Simulation summary

At the DFT-HSE06 level, a vacant Zr site in monoclinic ZrO2 (q = -3, S = 1/2, approximately C1 symmetry) (remark: this charge is never the stable one) shows a total net spin on oxygen atoms of 1.03 electrons and a total net spin on zirconium atoms of -0.03 electrons.

At the r2SCAN on HSE06 geometries level, interstitial O paired with interstitial O in alpha-quartz SiO2 (0 charge state, S = 1, near-C1 symmetry) shows a total net spin on oxygen atoms of 2.00 electrons and a total net spin on silicon atoms of 0.00 electrons.

According to DFT-HSE06, a Si atom occupying a Zn lattice site paired with a vacant Zn site in ZnO (charge state +2, S = 1, approximately Cs symmetry) has a total net spin on oxygen atoms of 1.96 electrons, a total net spin on silicon atoms of 0.00 electrons and a total net spin on zinc atoms of 0.04 electrons.

According to DFT-HSE06, a vacancy of Ti in rutile TiO2 (space group P42/mnm) (charge 0, spin 1, about C1 symmetry) (remark: the state is in doubt) has a total net spin on oxygen atoms of 2.00 electrons and a total net spin on titanium atoms of 0.00 electrons.